First-principles data

| Compound | Space group | Case | Functional | Result |
|---|---|---|---|---|
| Ga3In2AsSb4(11-20) | R3m | 6.6 Å thick film | PET-MAD-S 1.6 (machine-learned potential) | surface formation energy 0.55 J/m² |
| Pd5Pt3 | R-3m | - | HSE03 | near-Fermi-level density of states (DOS, window half-width ≈ 0.4 eV) 1.306 states/eV per atom |